DFT results

- FE KNbO3 (tetragonal, P4mm, (001) orientation) between the Ni-terminated faces of two NiAl(001) electrodes shorted together, 16 cation planes thick, ending in NbO2 below and KO above, CsCl-type NiAl strained to fit the film, abrupt single-domain model, polarized toward the top interface: RPBE on r²SCAN+rVV10 geometries (remark: the same calculation in HSE06 missed its lab check; sensitive to the k-mesh; carriers spilled into the film in r2SCAN+rVV10, so barriers and fields reflect a pinned band edge, not the interface) electron barrier height for polarization directed away from the interface -0.12 eV, electron barrier height for polarization directed toward the interface -0.24 eV, p-type Schottky barrier with polarisation pointing away from the interface 1.76 eV, hole Schottky barrier height with polarization pointing toward the interface 1.88 eV